First-principles data

Crystal & Symmetry & System & Method & Remark & ΔE_f [eV] \\
\hline
gunningite (H2ZnSO5) & - & neutral vacancy on the Zn sublattice (V_Zn), 36-atom supercell, referenced to the pure elements & DFT (r2SCAN) & - & 7.30 \\
Ga3N2P & P3m1, no. 156 & neutral vacancy on the Ga sublattice (V_Ga) (next to 3 N), 24-atom supercell, referenced to the pure elements & hybrid DFT (HSE06) & doubtful: it includes the strain energy of another functional's geometry & 5.42 \\
YInAl2N4 & I-4 & neutral O interstitial, 40-atom cell, from the pure elements & MACE-MPA-0 (machine-learned potential) & - & -0.27 \\
BaIrPdIn2 & P4/nmm, no. 129 & neutral vacancy on the In sublattice (V_In) (4-fold site), 30-atom supercell, referenced to the pure elements & PET-OMAD-S (machine-learned potential) & - & 2.62 \\
Si3As4 & P-43m, no. 215 & neutral vacancy on the As sublattice (V_As), As-rich case, periodic cell with 28 atoms & PBEsol+D3(BJ) & - & 2.07 \\
Au2Ga2Sb & P63/mmc & neutral Sb-on-Au antisite, 30-atom cell, from the pure elements & r²SCAN+SOC & - & 0.96 \\
Zr6CO & R32, no. 155 & neutral vacancy on the Zr sublattice (V_Zr) (next to 2 O), 32-atom supercell, referenced to the pure elements & PET-OMAD-S (machine-learned potential) & - & 2.49 \\
Ag2HgBr4 & I-42m & neutral Ag vacancy, 35-atom cell, from the pure elements & DFT (PBEsol) & - & 0.84 \\
Mg2CdZn3S6 & Cm, no. 8 & neutral vacancy on the Zn sublattice (V_Zn) (site 1 of 3), 48-atom supercell, referenced to the pure elements & DFT (r2SCAN) & - & 4.94 \\
Y2Ni2Te & P-6m2, no. 187 & neutral Ni self-interstitial (Ni_i), 35-atom supercell, referenced to the pure elements & hybrid DFT (HSE06) & doubtful: it includes the strain energy of another functional's geometry & 0.21 \\
YSc2In3N6 & Pmm2 & neutral Sc-on-In antisite (site 3 of 3), 24-atom cell, from the pure elements & SevenNet-0 (machine-learned potential) & - & -4.37 \\
Zr3SnTe8 & P6_3mc, no. 186 & neutral vacancy on the Te sublattice (V_Te) (site 4 of 4), 24-atom supercell, referenced to the pure elements & DFT (r2SCAN) & doubtful: it includes the strain energy of another functional's geometry & 1.39 \\
Cs2Cu2SSe & Amm2, no. 38 & neutral Cu antisite on the S site (Cu_S), 36-atom supercell, referenced to the pure elements & PET-OMat-S (machine-learned potential) & - & 4.33 \\
Ca3CoMnO6 & R-3c & neutral Co-on-Mn antisite, 44-atom cell, from the pure elements & BEEF-vdW & doubtful: it includes the strain energy of another functional's geometry & 2.20 \\
CoPdSb2 & P-3m1, no. 164 & neutral O interstitial (O_i), 36-atom supercell, referenced to the pure elements & DFT (PBEsol) & - & 0.40 \\
In5GaP4Sb2 & P3m1, no. 156 & neutral vacancy on the In sublattice (V_In) (site 3 of 5), 36-atom supercell, referenced to the pure elements & DFT (LDA) & doubtful: it includes the strain energy of another functional's geometry & 1.63 \\
SrCaNI & P-6m2, no. 187 & neutral vacancy on the I sublattice (V_I) (next to 6 Sr), 32-atom supercell, referenced to the pure elements & hybrid DFT (HSE06) & doubtful: it includes the strain energy of another functional's geometry & 3.41 \\
Ca2Ni3CuGa4 & P-4m2, no. 115 & neutral vacancy on the Ni sublattice (V_Ni) (4-fold site), 30-atom supercell, referenced to the pure elements & DFT (PBEsol) & - & 0.64 \\
CaPt3B & P-6m2, no. 187 & neutral Ca antisite on the Pt site (Ca_Pt), 30-atom supercell, referenced to the pure elements & r²SCAN+SOC & doubtful: it includes the strain energy of another functional's geometry & 1.94 \\
Sr2PdCu3Sn4 & P-4m2, no. 115 & neutral vacancy on the Cu sublattice (V_Cu) (4-fold site), 30-atom supercell, referenced to the pure elements & DFT (PBEsol) & - & 0.52 \\
Na2LiRhH6 & P-3m1, no. 164 & neutral Li self-interstitial (Li_i), 60-atom supercell, referenced to the pure elements & DFT (r2SCAN) & - & 0.47 \\
Cd3S2Te & Cm & neutral Te vacancy (site 2 of 2), 36-atom cell, from the pure elements & rev-vdW-DF2 & doubtful: it includes the strain energy of another functional's geometry & 1.92 \\
SiAs2 & - & neutral As vacancy (site 3 of 4) in a sheet, 48-atom cell, As-rich & hybrid DFT (HSE06) & - & 2.26 \\
Ba2Pt3AuGa4 & P-4m2, no. 115 & neutral vacancy on the Pt sublattice (V_Pt) (4-fold site), 30-atom supercell, referenced to the pure elements & MACE-MPA-0 (machine-learned potential) & - & 1.24 \\